DFT results

We ran harmonic transition-state theory on RPBE//rev-vdW-DF2 on the reaction HCOOH* → CHOH* + O* on Mo(110) precovered with 5.3 Br per nm² (1.12 nm² cell) (remark: the barrier may be too high, as the path starts above the reactants' lowest state; any barrier to entering the layer is left out) and found that its log10(reaction probability per collision from the gas) at 300 °C, site blocking by the layer ignored is -9.0. We ran dielectric-dependent r2SCAN hybrid on r2SCAN geometries on the interstitial-type Frank partial dislocation in gallium arsenide (GaAs) (F4̄3m, No. 216) (Burgers vector 1/3⟨111⟩, line along ⟨110⟩, fault plane (111), core structure: 5/7 ring, with every atom fourfold, dipole array with cores 20 Å apart) (remark: the same calculation in HSE06 missed its lab check; the cell has little or no gap, so it may not be converged; an electronic state is unsure; bands overlap or are partly filled) and found that its topmost filled level over both cores, measured from the top of the bulk valence band, at a bulk gap of 1.37 eV is 0.57 eV and its LUMO energy above the bulk valence-band edge, both cores considered, with a bulk bandgap of 1.37 eV is 0.73 eV. We ran PBEsol on Mg-Ti co-doped wurtzite GaN with 16.7% Mg and 16.7% Ti on the cation sites (zero pressure, one Ga₃₂Mg₈Ti₈N₄₈ SQS) (remark: not checked against measurements) and found that its a lattice parameter is 3.233 Å and its cell length c is 5.184 Å. We ran ωB97M-V/C-PCM//B3LYP-D4 on the aqueous reaction HF + Sn(OH)3(OSn(OH)3) → SnF(OH)3 + Sn(OH)4 (undissociated molecules at 1 mol/L in pure water, no explicit solvent) (remark: checked against only a few measurements) and found that its change in Gibbs energy on reaction at 25 °C is -29.8 kJ/mol. When P at the Rh(111)/TaN(0001) coincidence interface with Ta-terminated WC-type TaN (areal solute density 1/1.00 nm⁻², commensurate 16:13 surface cells, θ = 13.9°, ε(TaN) = 1.5%, 1.5%) is calculated with RPBE (remark: the same calculation in r2SCAN missed its lab check; an idealized interface, with no sites tried inside the TaN; the conductor would break within itself first), the Rice-Wang change in work of separation per solute atom, solute on the Rh fracture surface (negative if embrittling) is -1.12 eV. When the reaction CH2* + O* → CH* + OH* on Ir(211) is calculated with optB88-vdW//rev-vdW-DF2 (remark: not checked against measurements), the energy change of the surface reaction, each species adsorbed on its own is -0.03 eV. We ran transition-state theory on rev-vdW-DF2//r2SCAN+rVV10 on the etch step (*Si)2SiF2 + HF(g) + H2O(g) → (*Si)SiF3 + *SiH + H2O(g) (HF breaking the Si-Si back bond, with H2O as the proton's relay; once the site has reacted with 1 HF) on Si₀.₅Ge₀.₅(100)-(2×1):H (one H per dimer atom) (initial coordination shell of Si: two F at 1.60 and 1.61 Å, two Si at 2.34 and 2.35 Å, rupture of the 2.35 Å bond, supercell area 1.22 nm²) (remark: r2SCAN+rVV10 missed its lab check on barriers; one random arrangement of the alloy) and found that its base-10 logarithm of the first-order rate constant in s⁻¹ for reaction of the adsorbed reactant at 25 °C is -8.7, its base-10 logarithm of the first-order rate constant in s⁻¹ for reaction of the adsorbed reactant at 250 °C is -0.3 and its base-10 logarithm of the first-order rate constant in s⁻¹ for reaction of the adsorbed reactant at 600 °C is 4.1. We ran PBEsol on a 4-atom Mg cluster on Si(111), with one H on each top Si atom (unreacted with the surface) (remark: the same calculation in r2SCAN+rVV10 missed its lab check; a larger cell may hold a lower, longer shape; rests on an intact structure that is metastable against reacting with the surface) and found that its energy of the heaped or upright form less the flat-lying form is -0.23 eV.